Computed values

PBEsol gives Pt randomly substituted for Ru in ruthenium (space group P6₃/mmc, no. 194) (12.0 for every 100 atomic sites of the perfect crystal) a smallest nearest-neighbour separation between platinum atoms of 2.66 Å, a d_min(Pt–Ru) of 2.61 Å and a smallest nearest-neighbour separation between ruthenium atoms of 2.55 Å.

rev-vdW-DF2 gives the reaction Co(iPr-dad)2* → Co(CH3CH(CH3)NCHCNCH(CH3)CH3)(iPr-dad)* + H* on Co/Si-terminated CoSi(100) precovered with 0.6 iPr-dad per nm² (1.56 nm² cell, iPr-dad: 1,4-diisopropyl-1,4-diazabutadiene) (remark: this method missed its lab check on clean surfaces' barriers; any barrier to entering the layer is left out) an apparent activation energy relative to the gas-phase reactant of -1.24 eV.

HSE06 on r2SCAN geometries predicts that a Zn atom (bonded to 4 O; 3.16 Å from the defect) at interstitial H (charge -1; as a hydroxyl; nearest metals Zn at 2.5 Å, Zn at 2.6 Å, Zn at 3.0 Å, Ga at 3.0 Å and Zn at 3.2 Å) in amorphous ternary oxide containing gallium and zinc in a mole ratio of 1 to 1 (remark: such values missed their lab check; a learned potential made the glass; metals trap two of the electrons) has a C_Q (e²qQ/h) of ⁶⁷Zn of 25.3 MHz.

PBEsol on r2SCAN geometries gives an extra Hf atom in amorphous W36Si14N50 (relaxed from the largest voids, mean over sites) (remark: the same calculation in r2SCAN missed its lab check; a learned potential made the glass; single hops understate the barrier to diffusion) a lowest hopping barrier (single jump) of 2.61 eV.

transition-state theory on r2SCAN+rVV10 gives the ligand transfer F* + HfCl4 → Cl* + HfFCl3, which hands Cl to a top Zn atom (originally bonded to 4 F and 1 O) on fluorinated wz-ZnO(101̄0), 11.9 F nm⁻² (surface unit cell of 1.34 nm²) (remark: this method missed its lab check on barriers; a higher saddle may lie on the way; the products lie above the transition state; the saddle may be that of another motion; the surface is metastable, as it has a lower form) a log10 k (k in s⁻¹) at 150 °C, starting from the adsorbed state of 7.7, a log10 k (k in s⁻¹) at 250 °C, starting from the adsorbed state of 8.7 and a log10 k (k in s⁻¹) at 350 °C, starting from the adsorbed state of 9.3.

BEEF-vdW on rescaled rev-vdW-DF2 geometries predicts that inward diffusion of H at the Si/Ti-terminated C54-TiSi₂(131) surface (axes a < b < c, the most weakly bound atom of an adsorbed layer of 9.5 H atoms/nm² (7 per cell), with the others left on the surface, from its most stable site up to 2.15 Å deep to that 2.15 to 4.3 Å deep) (remark: not checked against measurements) has an overall electronic energy barrier (w/o ZPVE) of 0.46 eV.

r2SCAN predicts that one added atom of niobium in tantalum diboride (space group P6/mmm, no. 191) (in a Ta site, the original Ta pushed off it) has a magnetic moment on the Nb atom of 0 μ_B, a trace of the relaxation volume tensor of 33.1 Å^3 and a shortest Nb-B interatomic distance of 2.18 Å.

HSE06 gives the Re(B) defect in cubic boron phosphide (remark: spin-orbit coupling matters here, and is left out; less sure for a partly filled d or f shell; a charge may not be stable) an E(0/1+) - E_VBM of 0.03 eV and an E_CBM - E(0/1+) of 1.93 eV.

optB88-vdW//rev-vdW-DF2 gives the reaction TiCpCl3* → TiCl3* + (Cp)* on Al-terminated Al3Ti(110) precovered with 5.0 C2H5 per nm² (1.4 nm² cell) (remark: the same calculation in rev-vdW-DF2 missed its lab check on clean surfaces' barriers; the program warned about an electronic state; the layer rearranges into a higher form than its reference, and a lower one may exist; a lower path, on which other bonds change too, may exist) an activation energy (Ea) relative to the adsorbed reactant state of 3.69 eV and an apparent activation energy relative to the gas-phase reactant of 3.04 eV.

rev-vdW-DF2 gives CH3NC(CH3)N adsorbed on Al-terminated NiAl(100) (remark: this method missed its lab check) a ΔEf (vs. CH₄(g), NH₃(g), H₂(g)) of 0.92 eV.

HSE06-D3(BJ)//r2SCAN+rVV10 predicts that the etch step *Zn + *SH + HCl(g) → *Zn-Cl + H2S(g) (HCl turning SH into H2S; once the site has reacted with 1 HCl) on sphalerite-type ZnS(110), clean surface (surface unit cell of 1.22 nm²) (remark: not checked against measurements; other bonds change too) has a lowest reaction energy found among the sites, separated reactants to separated products of -0.07 eV.

PBEsol on HSE06 geometries predicts that Nb(Hf)–V(O) in monoclinic hafnium oxide (charge 0, spin 1/2, on the O site with 4 Hf at a mean 2.20 Å, about C1 symmetry, nucleus: Hf with 6 O at 2.02 to 2.26 Å, 3.33 Å from the atom with the most spin) (remark: hardly checked against measurements for such a metal; the isotropic part lacks core polarization) has a ¹⁷⁷Hf isotropic hyperfine parameter a_iso of -7.83 MHz and a ¹⁷⁷Hf anisotropic hyperfine parameter b (A∥ = a + 2b) of -1.21 MHz.

HSE06 on r2SCAN geometries predicts that an O atom (bonded to 2 In, 1 Ga and 1 Zn; 2.79 Å from the defect) at an O vacancy (charge +2; the missing O was bonded to 1 In and 2 Zn; nearest metals Zn at 2.0 Å, In at 2.2 Å, Zn at 2.4 Å, Ga at 2.7 Å and Ga at 2.7 Å) in amorphous InGaZnO4 (remark: such values missed their lab check; a learned potential made the glass) has a ¹⁷O quadrupole coupling constant (C_Q) of -1.75 MHz.

r2SCAN+rVV10 gives the band of the Si-O stretch of OH bonded to Si (mixed with the motion of the slab's own bonds; the higher in wavenumber of 2 such; 2 modes per cell) at the reacting site after the step O-Hf(C5H5)(OH)2* + H2O → O-Hf(OH)3* + CpH (earlier: HfCp(NMe2)3 binds at O-H and loses NMe2 as HNMe2, then H2O replaces the grafted group's NMe2 with OH, releasing HNMe2 (twice)) on hydroxylated α-cristobalite SiO₂(101) (single silanols, 4.9 OH/nm²) (1.6 nm² supercell) (remark: such values missed their lab check in r2SCAN+rVV10; the product may have lower forms) a lower end of the band's harmonic frequency range of 959 cm^-1, a highest harmonic frequency in the band of 977 cm^-1, a ν̃_harm (E ⊥ surface) of 960 cm^-1 and a harmonic frequency for in-plane polarization of 971 cm^-1.

PBEsol predicts that rutile TiO2 with 1 Sc for Ti and 1 interstitial Li in 16 formula units (lowest arrangement found, stress-free, space group P1, the ideal rutile cell's axes a ≤ b) (remark: not checked against measurements; the rutile cell can't hold a distortion that may lower it; the cell is polar, so this may be a frozen ferroelectric's response; undoped rutile TiO2 comes out much too soft; includes local shifts around the defects) has an ionic contribution to the polarization based on formal charges of 4.3 μC/cm2.

HSE06 gives missing O atom near the interface of amorphous La₂O₃ with amorphous SiO₂ (layer: amorphous La₂O₃, distance from interface 1: 3.1 Å, bonded atoms: 4 La) (remark: one site in one model; this method missed its lab check) an isotropic HFCC (139La) of the atom with the largest spin population, charge state +1 of 624.5 MHz.